[r²SCAN, from the Fermi surface] In4Te3 [R-3m, #166]: average plasma frequency (r2SCAN) = 4.87 eV
[r²SCAN, from the Fermi surface] HgTaS2 [P63/mmc]: average plasma frequency (r2SCAN) = 3.12 eV